Computed values

| Compound | Space group | Case | Theory | Result |
|---|---|---|---|---|
| Sc4SbS3 | P6_3/mmc | - | r2SCAN+rVV10 | net moment 0.00 μB/atom |
| Zn2Cr5(PO4)6 | P-1 | - | r2SCAN+rVV10 | energy of formation -2.38 eV/atom |
| Ho3N2 | P-3m1 | (10-12) face | r²SCAN | surface energy 1.15 J/m2 |
| antiperovskite InLa3O | - | - | r²SCAN | density 6.92 g/cm³; energy above competing phases -64 meV/atom; cohesive energy 5.00 eV/atom; states at Fermi level 0.53 per eV per atom |
| Ga4GeSb2Te | I-42m | - | r2SCAN+rVV10 | energy of formation -0.21 eV/atom |
| Ge2Sb2Se5 | P-3m1 | - | r2SCANh | energy of formation -0.19 eV/atom |
| Sn2ZnMgAs4 | I-4 | - | r2SCAN+rVV10 | lattice thermal conductivity in its best direction at 300 K by the Boltzmann equation in r2SCAN 12.48 W/(m K) |
| AgPtSbS3 | P212121 | - | r2SCAN+rVV10 | bulk modulus 45 GPa |
| ZrCu2Se3 | C2/m | - | perturbation theory (r2SCAN) | electronic permittivity, as AMSET was given it 10.8 |
| Ho3N2Se | P63/mmc | (10-12) surface | r²SCAN | surface energy 1.29 J/m2 |
| CdHg2Se2S | Cmc2_1 | (110) face | r2SCAN+rVV10 | surface energy 0.33 J/m2 |
| Nb2Mo2C3 | C2/m | - | r²SCAN | energy of formation -0.40 eV/atom |